Calculated properties

WC gives the (11-20) surface of SnPbSSe in P3m1 (8.1 Å film) (remark: doubtful: it includes the strain energy of another functional's geometry) a γ_surf of 0.33 J/m². r²SCAN+SOC predicts that a monoclinic ScIn2AlN4(0 1 0) slab in Cm (slab thickness = 6.8 Å) (remark: doubtful: it includes the strain energy of another functional's geometry) has a γ_surf of 1.59 J/m².